Formula	System	Functional	Remark	Favored charge state with the Fermi energy at the 4H-SiC VBM [e]	Thermodynamically stable charge state with the Fermi level at the 4H-SiC CBM [e]
missing Si atom near the SiO2/4H-SiC(1-100) interface	depth 1.0 Å on the 4H-SiC side of interface 1, 3C+1O coordination	DFT (r2SCAN)	one site in one model; shallow levels aren't counted; the defect moves or rebonds away from this site; includes a wider rearrangement of the stack	2	-1